Simulation summary

When the gas-phase reaction Cu(acac)(CNMe) → Cu(acac) + CNMe (CNMe: methyl isocyanide, acac: acetylacetonato) is calculated with ωB97M-V//PBE0-D3(BJ) (remark: this method missed its lab check), the free energy change ΔG for the reaction at 700 K, 1 bar is 58 kJ mol⁻¹.
We ran ωB97M-V//PBE0-D3(BJ) on the gas-phase reaction Hf(OMe)4 + NH3 → Hf(NH2)(OMe)3 + MeOH (remark: not checked against measurements) and found that its free energy change ΔG for the reaction at 700 K, 1 bar is 39 kJ mol⁻¹.